[r²SCAN] La8PdZn2 in C2/m, monoclinic: average La Bader charge = 0.65 e, average Pd Bader charge = -1.98 e, average Zn Bader charge = -1.59 e
[r²SCAN+U+rVV10] FeNpBr6 in P-31m, trigonal: average electron effective mass = 17.00 m₀
[r²SCAN] La2Ni2Zn3Al in Cm: heat of formation = -0.45 eV per atom
[r²SCAN+U] Ce2HCl3 in C2/m, monoclinic: hole effective mass along [010] = 1.6 m₀, hole effective mass along the a axis = 18 m₀
[r²SCAN] Ba2AuScO4 in P4/mmm, tetragonal: E(VB) − E(VB−1) = 0.00 eV
[r²SCAN+U] Sr2MnHfO6 in Fm-3m: ∂E_g/∂p = 44.2 meV/GPa, calculated V(dE_g/dV) = -8.10 eV, calculated slope of the minimum direct gap vs. ln(V/V_0) = -8.10 eV, log-log slope of magnetic moment versus volume = 0.47, bulk modulus B = 183 GPa
[r²SCAN] LaCu5Si3 in Cmcm, orthorhombic: electronic DOS at the Fermi energy = 0.37 per eV per atom
[r²SCAN] Ag10Ge3S11 in P-1, triclinic: r2SCAN band gap without spin-orbit coupling = 1.20 eV
[r²SCAN] SrNiRuP2 in I-4m2, tetragonal: average atomic basin volume of strontium from Bader analysis = 18.5 Å³, average atomic basin volume of nickel from Bader analysis = 12.1 Å³, average atomic basin volume of ruthenium from Bader analysis = 16.9 Å³, average atomic basin volume of phosphorus from Bader analysis = 20.6 Å³
[r²SCAN+rVV10] CsAg5Cl8 in P-1, triclinic: ΔE_hull = 39 meV atom⁻¹, atomisation energy per atom = 2.83 eV per atom, density = 4.67 g/cm^3
[r²SCAN+rVV10] CsCaHgCl5 in C2/c, monoclinic: average atomic basin volume of cesium from Bader analysis = 37.9 Å³, average atomic basin volume of calcium from Bader analysis = 13.2 Å³, average atomic basin volume of mercury from Bader analysis = 25.3 Å³, average atomic basin volume of chlorine from Bader analysis = 35.1 Å³
[r²SCAN+rVV10] PdTe2 in C2/m: per-atom electron population of the occupied Pd(4d) states = 9.2, centre of gravity of the occupied Pd 4d states with respect to the Fermi energy = -3.75 eV, per-atom electron population of the occupied Te(5s) states = 1.9, centre of gravity of the occupied Te 5s states with respect to the Fermi energy = -11.87 eV, per-atom electron population of the occupied Te(5p) states = 4.1, centre of gravity of the occupied Te 5p states with respect to the Fermi energy = -3.70 eV